Calculated properties

Formula	Space group	Method	Frequency of the strongest IR mode [1/cm]	Infrared intensity I_IR of the strongest IR-active phonon [km/mol]	Infrared intensity sum [km/mol]	Highest LO frequency of the IR-active modes [1/cm]
monoclinic Sr5Cr3O12F	No. 4	r²SCAN+U and HSE06	771	2606	12669	909
tetragonal CrHfF6	No. 139	r²SCAN+U and HSE06	517	1508	2674	645